Calculated properties

monoclinic ZrSn<sub>2</sub>O<sub>6</sub> (No. 12) by DD-r²SCANH with spin-orbit coupling => excess of the least direct gap over the band gap by DD-r2SCANH 0.10 eV
triclinic CsTl<sub>3</sub>Sn<sub>4</sub>S<sub>6</sub> (No. 2) by DD-r²SCANH with spin-orbit coupling => excess of the least direct gap over the band gap by DD-r2SCANH 0.01 eV
KSbS2 (Cc) by DD-r²SCANH with spin-orbit coupling => excess of the least direct gap over the band gap by DD-r2SCANH 0.00 eV
Li2O (Pnma) by DD-r²SCANH => excess of the least direct gap over the band gap by DD-r2SCANH 0.00 eV
n = 3 Ruddlesden-Popper Ca<sub>4</sub>Ti<sub>3</sub>O<sub>10</sub> by DD-r²SCANH => excess of the least direct gap over the band gap by DD-r2SCANH 0.02 eV
ZrSe3 (P21/m) by DD-r²SCANH with spin-orbit coupling => excess of the least direct gap over the band gap by DD-r2SCANH 0.32 eV
orthorhombic CaScB<sub>3</sub>O<sub>7</sub> (No. 35) by DD-r²SCANH => excess of the least direct gap over the band gap by DD-r2SCANH 0.03 eV
rhombohedral KNaTa<sub>2</sub>O<sub>6</sub> (No. 146) by DD-r²SCANH with spin-orbit coupling => excess of the least direct gap over the band gap by DD-r2SCANH 0.00 eV
BiTiVO6 (P21212) by DD-r²SCANH with spin-orbit coupling => excess of the least direct gap over the band gap by DD-r2SCANH 0.02 eV
orthorhombic CaAlB<sub>3</sub>O<sub>7</sub> (No. 67) by DD-r²SCANH => excess of the least direct gap over the band gap by DD-r2SCANH 0.00 eV
tetragonal Tl<sub>5</sub>VO<sub>5</sub> (No. 82) by DD-r²SCANH with spin-orbit coupling => excess of the least direct gap over the band gap by DD-r2SCANH 0.31 eV
trigonal thorium molybdate (No. 164) by DD-r²SCANH with spin-orbit coupling => excess of the least direct gap over the band gap by DD-r2SCANH 0.13 eV
monoclinic Ca<sub>2</sub>CrRe<sub>2</sub>O<sub>12</sub> (No. 15) by DD-r²SCANH with spin-orbit coupling => excess of the least direct gap over the band gap by DD-r2SCANH 0.00 eV
In2Al3As5 (Imm2) by DD-r²SCANH with spin-orbit coupling => excess of the least direct gap over the band gap by DD-r2SCANH 0.00 eV
monoclinic Co<sub>3</sub>AlO<sub>6</sub> (No. 7) by DD-r²SCANH => excess of the least direct gap over the band gap by DD-r2SCANH 0.00 eV
cubic RhPS (No. 198) by DD-r²SCANH with spin-orbit coupling => excess of the least direct gap over the band gap by DD-r2SCANH 0.25 eV
pyrochlore aluminum fluoride by DD-r²SCANH => excess of the least direct gap over the band gap by DD-r2SCANH 0.43 eV
monoclinic CaV<sub>4</sub>O<sub>11</sub> (No. 12) by DD-r²SCANH => excess of the least direct gap over the band gap by DD-r2SCANH 0.00 eV
orthorhombic aluminum antimonate (No. 65) by DD-r²SCANH with spin-orbit coupling => excess of the least direct gap over the band gap by DD-r2SCANH 0.00 eV
CaBe3TeO7 (P63mc) by DD-r²SCANH with spin-orbit coupling => excess of the least direct gap over the band gap by DD-r2SCANH 0.30 eV
rhombohedral Mg<sub>2</sub>ZrSnO<sub>6</sub> (No. 146) by DD-r²SCANH with spin-orbit coupling => excess of the least direct gap over the band gap by DD-r2SCANH 0.06 eV
rhombohedral CoAl(BO<sub>3</sub>)<sub>2</sub> (No. 155) by DD-r²SCANH => excess of the least direct gap over the band gap by DD-r2SCANH 0.02 eV
monoclinic TiGeF<sub>6</sub> (No. 9) by DD-r²SCANH with spin-orbit coupling => excess of the least direct gap over the band gap by DD-r2SCANH 0.06 eV
VO2F (Cc) by DD-r²SCANH => excess of the least direct gap over the band gap by DD-r2SCANH 0.01 eV
tetragonal TlAgI<sub>2</sub> (No. 140) by DD-r²SCANH with spin-orbit coupling => excess of the least direct gap over the band gap by DD-r2SCANH 0.00 eV
tetragonal BeCdSi<sub>2</sub>P<sub>4</sub> (No. 82) by DD-r²SCANH with spin-orbit coupling => excess of the least direct gap over the band gap by DD-r2SCANH 0.04 eV
orthorhombic Zr<sub>3</sub>Sn<sub>5</sub>O<sub>16</sub> (No. 65) by DD-r²SCANH with spin-orbit coupling => excess of the least direct gap over the band gap by DD-r2SCANH 0.00 eV
monoclinic LiGaTi<sub>2</sub>O<sub>6</sub> (No. 8) by DD-r²SCANH with spin-orbit coupling => excess of the least direct gap over the band gap by DD-r2SCANH 0.41 eV
PtInTaO6 (P42nm) by DD-r²SCANH with spin-orbit coupling => excess of the least direct gap over the band gap by DD-r2SCANH 0.24 eV
Cs3MgTiBr9 (P6322) by DD-r²SCANH with spin-orbit coupling => excess of the least direct gap over the band gap by DD-r2SCANH 0.02 eV